Within LDA, a (100) superlattice of anatase TiO2 and SnO2 (2 and 2 cation planes in turn, stress-free) (remark: not checked against measurements) is found to have an energy relative to 0.5 anatase TiO2 + 0.5 rutile SnO2 of 213.1 meV per formula unit.